Computed values

At the r2SCAN+rVV10 level, K4NaCuO2S (P4/mmm, tetragonal) shows an electrons per atom (filled shells, K 3p) of 5.9, a band centre from the valence band top (filled shells, K 3p) of -13.80 eV, an electrons per atom (filled shells, Cu 3d) of 9.5, a band centre from the valence band top (filled shells, Cu 3d) of -1.83 eV, an electrons per atom (filled shells, O 2p) of 5.3 and a band centre from the valence band top (filled shells, O 2p) of -2.26 eV.
According to r2SCAN+rVV10, ordered Hg0.25Cd0.75Te (P-4m2, tetragonal) has an electrons per atom (filled shells, Hg 5d) of 10, a band centre from the valence band top (filled shells, Hg 5d) of -6.72 eV, an electrons per atom (filled shells, Cd 4d) of 10, a band centre from the valence band top (filled shells, Cd 4d) of -8.44 eV, an electrons per atom (filled shells, Te 5s) of 1.9 and a band centre from the valence band top (filled shells, Te 5s) of -10.96 eV.
According to r2SCAN+U, CoMnB2O5 (P-1) has an electrons per atom (filled shells, Co 3d) of 7.2, a band centre from the valence band top (filled shells, Co 3d) of -2.86 eV, an electrons per atom (filled shells, Mn 3d) of 5.2, a band centre from the valence band top (filled shells, Mn 3d) of -2.09 eV, an electrons per atom (filled shells, B 2p) of 1.1 and a band centre from the valence band top (filled shells, B 2p) of -6.04 eV.
According to r2SCAN, Fe3CoGa (Cm) has an electrons per atom (filled shells, Fe 3d) of 6.7, a band centre from the Fermi level (filled shells, Fe 3d) of -2.75 eV, an electrons per atom (filled shells, Co 3d) of 7.8, a band centre from the Fermi level (filled shells, Co 3d) of -2.63 eV, an electrons per atom (filled shells, Ga 4s) of 1.3 and a band centre from the Fermi level (filled shells, Ga 4s) of -7.64 eV.